Simulation summary

r²SCAN predicts that L21 UAu2In has a D_calc of 14.13 g/cm^3, an energy relative to competing phases of -49 meV/atom, an E_coh of 4.15 eV/atom and a density of states at the Fermi level of 0.58 per eV per atom.